Fe-langasite Ba₃Fe₃NbSi₂O₁₄
functional: r2SCAN+U
energy of the cheapest swap of two unlike atoms: 0.67 eV

Sc7In3N2 in Cmmm
functional: DFT (r2SCAN)
energy of the cheapest swap of two unlike atoms: 3.07 eV

Pd2ZrIn in Fm-3m
functional: DFT (r2SCAN)
energy of the cheapest swap of two unlike atoms: 1.59 eV

Li5GaGe2O8 in P21, elements: metals
functional: DFT (r2SCAN)
energy of the cheapest swap of two unlike atoms: -0.96 eV

rhombohedral Mn₃Pd₅Sn₂ in R3̄m
functional: DFT (r2SCAN)
energy of the cheapest swap of two unlike atoms: -0.15 eV

tetragonal Lu₅Pd₂Bi in I4/mcm
functional: DFT (r2SCAN)
energy of the cheapest swap of two unlike atoms: 1.03 eV

monoclinic Li₂MgSiO₄ in Pc
functional: DFT (r2SCAN)
energy of the cheapest swap of two unlike atoms: 0.51 eV

orthorhombic Sc₂SiSe in Cmcm
functional: DFT (r2SCAN)
energy of the cheapest swap of two unlike atoms: 4.87 eV

PbSb2Te4 in R-3m
functional: r2SCAN+rVV10
energy of the cheapest swap of two unlike atoms: 0.21 eV

Y2Rh2Al in Immm
functional: DFT (r2SCAN)
energy of the cheapest swap of two unlike atoms: 1.85 eV

hexagonal TaFeGe in P6̄2m
functional: DFT (r2SCAN)
energy of the cheapest swap of two unlike atoms: 1.39 eV

hexagonal Y₃In in P6₃/mmc
functional: DFT (r2SCAN)
energy of the cheapest swap of two unlike atoms: 1.52 eV

ZrMoN in P4/nmm
functional: DFT (r2SCAN)
energy of the cheapest swap of two unlike atoms: 3.33 eV

cubic IrSb₂ in Pa3̄, elements: metals
functional: DFT (r2SCAN)
energy of the cheapest swap of two unlike atoms: 1.55 eV

Mg4TiN4 in P-1
functional: hybrid DFT (HSE06)
energy of the cheapest swap of two unlike atoms: 1.28 eV

tetragonal SmMn₂Ge₂ in I4/mmm
functional: DFT (r2SCAN)
energy of the cheapest swap of two unlike atoms: 2.42 eV

trigonal BaSb₂O₆ in P3̄1m
functional: DFT (r2SCAN)
energy of the cheapest swap of two unlike atoms: 9.87 eV

orthorhombic Ca₃Rh₂P₂ in Pbcm
functional: DFT (r2SCAN)
energy of the cheapest swap of two unlike atoms: 2.15 eV

Ni3Ge2 in R-3m
functional: DFT (r2SCAN)
energy of the cheapest swap of two unlike atoms: 2.17 eV

trigonal Cu₂MnTe₂ in P3̄m1, elements: metals
functional: DFT (r2SCAN)
remark: relaxed again into space group P2/c
energy of the cheapest swap of two unlike atoms: 0.34 eV

orthorhombic Co₃B in Pnma
functional: DFT (r2SCAN)
remark: another defect is cheaper
energy of the cheapest swap of two unlike atoms: 2.30 eV

hexagonal La₇Ir₃ in P6₃mc
functional: DFT (r2SCAN)
remark: another defect is cheaper
energy of the cheapest swap of two unlike atoms: 1.48 eV

orthorhombic TiAg₃ in Pmmn
functional: DFT (r2SCAN)
energy of the cheapest swap of two unlike atoms: 0.12 eV

iridarsenite (IrAs₂) in P2₁/c
functional: r2SCAN+rVV10
energy of the cheapest swap of two unlike atoms: 5.25 eV